Computed values

N12 gives ordered Zr₀.₅Ti₀.₅AsTe₀.₅Se₀.₅ (Imm2) a density of states within about 0.4 eV of the Fermi energy of 0.242 states/eV per atom. WC gives In₆Ga (C2/m) a density of states within about 0.4 eV of the Fermi energy of 0.390 states/eV per atom. TM gives the Se_B defect in Nb₃B₂ (P4/mbm) (1 in every 12 substituted) a density of states within about 0.4 eV of the Fermi energy of 0.313 states/eV per atom. r²SCAN predicts that the Mo_W defect (site 3 of 3) in W₅Al₂C₃ (R3̄m) (1 in every 20 substituted) (remark: doubtful: the cells may differ in a second way, such as a distortion that only some of them made, so their differences needn't come from the stated change) has a density of states within about 0.4 eV of the Fermi energy of 0.569 states/eV per atom. HSE predicts that a neutral N-on-Ge antisite in Ti5Ge3N (P63/mcm) (36-atom cell) has a density of states within about 0.4 eV of the Fermi energy of 0.415 states/eV per atom. r²SCAN gives the Ta_Ti defect (site 1 of 7) in Ti₁₃Nb₃ (Amm2) (1 in every 26 substituted) a density of states within about 0.4 eV of the Fermi energy of 1.309 states/eV per atom. GGA-PBEsol gives the V_Ta× defect (site 2 of 3) in TiTa₅W₆ (C2/m) (calculated in a cell of 24 atoms) a density of states within about 0.4 eV of the Fermi energy of 0.943 states/eV per atom. r2SCAN+rVV10 predicts that the Zn_Fe defect in CaIrFeGe₂ (I4̄m2) (1 in every 5 substituted) has a density of states within about 0.4 eV of the Fermi energy of 0.512 states/eV per atom, a degree of spin polarisation around E_F of -7.88 %, a total magnetic moment per cell of 10.9 μ_B and a maximum atom-resolved spin moment of 2.787 μ_B. TASK gives a neutral vanadium-on-molybdenum antisite defect in V₆MoFe (Pm3̄) (calculated in a cell of 32 atoms) a density of states within about 0.4 eV of the Fermi energy of 0.986 states/eV per atom. vdW-DF2 predicts that the Ti_Ir× defect in ordered Zr₀.₅Ti₀.₅IrCoZn (P4̄m2) (calculated in a cell of 32 atoms) has a density of states within about 0.4 eV of the Fermi energy of 0.521 states/eV per atom, a degree of spin polarisation around E_F of 7.44 %, a total magnetic moment per cell of 1.078 μ_B and a maximum atom-resolved spin moment of 0.530 μ_B. HSE12s gives MgLaZnIn₂ (I4̄m2) a density of states within about 0.4 eV of the Fermi energy of 0.288 states/eV per atom. r²SCAN gives Ti₄AlGeC₂ (P6̄m2) a density of states within about 0.4 eV of the Fermi energy of 0.379 states/eV per atom. r²SCAN predicts that the Cd_Ca defect (site 2 of 3) in SrCa₆Mg₂ (P4/mmm) (1 in every 24 substituted) has a density of states within about 0.4 eV of the Fermi energy of 0.998 states/eV per atom. r2SCAN+rVV10 predicts that ScCoNiGa (F4̄3m) has a density of states within about 0.4 eV of the Fermi energy of 0.330 states/eV per atom, a degree of spin polarisation around E_F of 51.50 % and a maximum atom-resolved spin moment of 1.200 μ_B. r²SCAN gives the In_Ge defect in La₄GeAs₂ (I4̄2d) (1 in every 4 substituted) a density of states within about 0.4 eV of the Fermi energy of 0.763 states/eV per atom. SCAN+rVV10 predicts that NiAl2O4 (I41/amd) has a density of states within about 0.4 eV of the Fermi energy of 0.430 states/eV per atom, a degree of spin polarisation around E_F of -100 % and a maximum atom-resolved spin moment of 1.656 μ_B.